r2SCAN-D4//ωB97X-D3(BJ) gives e + Ca(OH) → Ca+ + OH- + e (ion-pair production, gas phase) (remark: not checked against measurements) a minimum energy thermochemically required for the reaction at 0 K of 8.59 eV.
r2SCAN-D4//ωB97X-D3(BJ) gives the gas-phase dissociative ionization e⁻ + GaCl3(PMe3) → GaCl2(PMe3)⁺ + Cl + 2 e⁻ (remark: not checked against measurements) a minimum energy thermochemically required for the reaction at 0 K of 10.46 eV.